Calculated properties

| Formula | Symmetry | System | Functional | Result |
|---|---|---|---|---|
| CdAt<sub>2</sub> | No. 166 | freestanding sheet, 1 layer | PBEsol+D3 | electron affinity (EA) 3.78 eV |
| Ga<sub>2</sub>AlP<sub>2</sub>As | No. 1 | neutral P vacancy (site 4 of 4), 24-atom cell, from the pure elements | DFT-PBEsol | formation energy 3.13 eV |
| lanthanum copper oxide (LaCuO<sub>3</sub>) | No. 57 | - | hybrid DFT (HSE06) | ΔH<sub>f</sub> -2.04 eV atom⁻¹ |
| NiAu2Zn | P4/mmm | neutral Au-on-Ni antisite, 32-atom cell | HSE12s | electronic DOS in a window of about ±0.4 eV centered on the Fermi energy 0.196 states/eV per atom |